Task: estimate the r2SCAN+rVV10 result for the (100) facet of Al2Zn2Ca (I4/mmm).
Answer: work function Φ 4.09 eV

Q: What does r²SCAN give for the (20-1) facet of Sc5Ge2 (C2/c) (remark: on (20−1), next to Sc)?
A: The kinetic barrier to dissociation of surface-bound NH3 with the r2SCAN meta-GGA is 0.70 eV, the NH3 dissociation TS energy (r2SCAN) is -0.613 eV and the r2SCAN final-state (FS) energy of NH3 split into neighbouring adsorbates is -2.98 eV.

Task: estimate the r²SCAN result for the (0001) facet of Rh3NiSr2 (R-3m) (remark: on (0001), O next to Sr, H to Rh).
Answer: r2SCAN final-state (FS) energy of H2O split into neighbouring adsorbates -1.93 eV

Q: What does an optimally tuned hybrid (PBE-based) give for Mg2PN3 (Cmc21)?
A: The calculated direct–fundamental bandgap difference (optimally tuned hybrid functional) is 0.71 eV, the tuned SR EXX fraction is 29.0 % and the spread of the WF selected for tuning is 1.32 Å².

Task: estimate the HSE result for NbPuO4 (C2/c).
Answer: largest site-resolved magnetic moment 4.47 μB, spontaneous magnetization 0.00 T and E(lowest non-FM order) − E(FM) -8 meV per magnetic atom

Q: What does r2SCAN+rVV10 give for CdZn2Te3 (Imm2)?
A: The atomic volume is 30.1 Å³ per atom.

Task: estimate the r²SCAN result for the (100) facet of Ga5PtTm (P4/mmm).
Answer: surface energy per unit area 0.92 J m-2

Task: estimate the r2SCAN+rVV10 result for ordered Mg0.25Cd0.5Zn0.25Te (I-42m) (without spin polarization).
Answer: enthalpy of formation -0.64 eV per atom

Q: What does r²SCAN give for the (001) surface of MgTi4Co5 (P4/mmm)?
A: The r2SCAN-calculated adsorption energy E_ads for OH is -1.33 eV, the energy of chlorine adsorption with the regularized-restored SCAN (r²SCAN) functional is -2.00 eV and the r2SCAN adsorption energy of Cl relative to that of OH is -0.669 eV.

Q: What does r²SCAN give for BiHf (Cmcm)?
A: The bulk elastic modulus is 94 GPa.

Task: estimate the derived from HSE06+D3, and from the study of self-trapping (r2SCAN, with the carrier's self-interaction removed), with any spin-orbit correction result for alpha-lead(II) fluoride (Pnma).
Answer: calculated bandgap with any SOC correction, minus the depth of the hole polaron level 2.54 eV

Q: What does r²SCAN give for Co2LiGe (Fm-3m)?
A: The bulk elastic modulus is 131 GPa.

Task: estimate the r²SCAN result for Ni16Ti6Si7 (Fm-3m).
Answer: ΔE for the lowest-energy site swap of two unlike atoms 1.79 eV

Q: What does r²SCAN give for InGd3 (Pm-3m)?
A: The largest site-resolved magnetic moment is 7.54 μB, the spontaneous magnetization is 2.32 T, the magnitude of the spin polarization at the Fermi level is 34 % and the E(lowest non-FM order) − E(FM) is 30 meV per magnetic atom.

Task: estimate the LDA result for MoZrSi (Pnma).
Answer: magnetic moment per atom 0.00 Bohr magnetons per atom

Q: What does r2SCAN+rVV10 give for Y4SbS2 (Cmcm)?
A: The bulk elastic modulus is 84 GPa.

Q: What does r²SCAN give for chromium vanadate-III (element: O, face: (1 1 2))?
A: The surface V_O formation energy is 2.42 eV.

Q: What does HSE give for Sn8Cd4Be3FeP16 (I-4)?
A: The calculated energy gap is 1.65 eV.

Q: What does r²SCAN give for In5CuS8 (P-42m)?
A: The magnetic moment per atom is 0.00 Bohr magnetons per atom.

Q: What does r²SCAN give for interstitial Al in SrGa4O7 (C2/c)?
A: The change in total magnetization of the cell upon insertion of one Al atom is 0.00 μB.

Task: estimate the HSE result for distrontium cerate (Pbam).
Answer: atomic volume 16.2 Å³ per atom

Task: estimate the r²SCAN result for niobium dioxyfluoride (Cc).
Answer: enthalpy of formation -3.07 eV per atom

Task: estimate the HSE result for a neutral O vacancy in orthorhombic LaInO3 (Pnma).
Answer: total magnetic moment change ΔM upon vacancy formation 0.00 μB

Task: estimate the HSE result for LiRbSe (P4/nmm).
Answer: calculated energy gap 3.38 eV